Q: What does G0W0@ωB97X-D3(BJ)//ωB97X-D3(BJ) give for gaseous CF4 (name: carbon tetrafluoride) (remark: not checked against measurements)?
A: The binding energy of occupied level 4 (counted from the highest, with levels of like energy grouped) is 22.1 eV, the binding energy of occupied level 5 (counted from the highest, with levels of like energy grouped) is 24.9 eV and the binding energy of occupied level 6 (counted from the highest, with levels of like energy grouped) is 39.2 eV.